First-principles data

PBE0 predicts that Si5Ge3 [P-43m] (remark: doubtful: it includes the strain energy of another functional's geometry) has a ΔE_mix vs. Fd-3m Ge and Fd-3m Si of 15.52 meV/atom.
revTPSS predicts that Si3Ge [P-4m2] has a ΔE_mix vs. Fd-3m Ge and Fd-3m Si of 18.08 meV/atom.
LDA predicts that zinc-blende Si0.5Ge0.5 [F-43m] has a ΔE_mix vs. Fd-3m Ge and Fd-3m Si of 21.55 meV/atom.
PET-OMat-S (machine-learned potential) gives ordered Si0.125Ge0.875 [P-43m] a ΔE_mix vs. Fd-3m Ge and Fd-3m Si of 9.893 meV/atom.
GGA-PBE gives ordered Si0.375Ge0.625 [P-43m] (remark: doubtful) a ΔE_mix vs. Fd-3m Ge and Fd-3m Si of 26.53 meV/atom.